First-principles data

* C<sub>12</sub>H<sub>12</sub>S<sub>4</sub> (P2<sub>1</sub>/c, No. 14), at 4 GPa: DFT-LDA effective mass of electrons 3.71 m_0
* BeHg<sub>2</sub>Te<sub>3</sub> (Cmc2<sub>1</sub>, No. 36): r²SCAN effective mass of electrons 0.07 m_0
* Zr<sub>2</sub>W<sub>3</sub>TiC<sub>6</sub> (P4mm, No. 99): PBEsol+DMFT maximum long-time d-shell magnetic moment in the paramagnetic phase 0.024 μB, highest instantaneous on-site magnetic moment of the d electrons 1.512 μB, effective mass enhancement 1.014
* FePt2Ni (Pmmm): WC computed electronic band gap 0.0 eV
* InAlS<sub>3</sub> (Pm-3m, No. 221): LAK formation enthalpy -0.3 eV atom⁻¹
* Bi<sub>2</sub>TeI (R-3m, No. 166): r²SCAN+D3(BJ) formation enthalpy -0.4 eV atom⁻¹
* Sn4Se3SC4N4F4 (Pm), -0.75% biaxial strain in the (001) plane: rev-vdW-DF2 mean atomic volume 20 Å3/atom
* C20H12F2N4O4 (C2/c), +0.5% biaxial strain in the (100) plane: rVV10 longest N–X distance (X = first-shell neighbor) 1.354 Å, relative change in the (100) interplanar spacing -0.363 %
* MgPb3TeS2Se (P1), at 0.5 GPa: r²SCAN computed electronic band gap 0.8 eV
* Ga<sub>4</sub>NP<sub>2</sub>As (P3m1, No. 156): GFN1-xTB (tight binding) mean atomic volume 21 Å3/atom
* ZnV2O6 (Amm2): HSE formation enthalpy -2.2 eV atom⁻¹
* YSc<sub>2</sub>S<sub>3</sub> (P-3m1, No. 164): HSE computed electronic band gap 0.0 eV
* ordered SnHgSe<sub>0.5</sub>Te<sub>1.5</sub> (C2/m, No. 12): GGA-PBEsol near-Fermi-level density of states (DOS, window half-width ≈ 0.2 eV) 0.356 states/eV per atom
* Tl<sub>2</sub>LiAgBr<sub>2</sub>Cl<sub>2</sub> (Pmm2, No. 25): GGA-PBEsol k (193 nm) 1.328
* Ru<sub>3</sub>Ni<sub>3</sub>GeSi<sub>5</sub> (P4mm, No. 99): r²SCAN near-Fermi-level density of states (DOS, window half-width ≈ 0.4 eV) 0.409 states/eV per atom
* Nb<sub>5</sub>MoCo<sub>4</sub> (P4/mmm, No. 123), (001) biaxial strain, ε = -1.5%: GGA-PBEsol near-Fermi-level density of states (DOS, window half-width ≈ 0.2 eV) 1.207 states/eV per atom, strain-induced change in total energy 8.692 meV per atom, average in-plane stress (σ<sub>xx</sub> + σ<sub>yy</sub>)/2 (tensile > 0) -5.623 GPa